Simulation summary

When the gas-phase dissociative electron attachment e⁻ + GeH3(OtBu) → GeH3 + OtBu⁻ is calculated with B2GP-PLYP-D3(BJ)//ωB97X-D3(BJ) (remark: not checked against measurements), the thermochemical threshold E_th(0 K) is 2.00 eV.
When wurtzite-structure AlN with 16.7% of its cation sites occupied by La ((0001) film at 0% biaxial strain, one quasi-random Al40La8N48 cell) is calculated with LDA (remark: not checked against measurements), the √(C_33^D/ρ) is 8.58 km s⁻¹.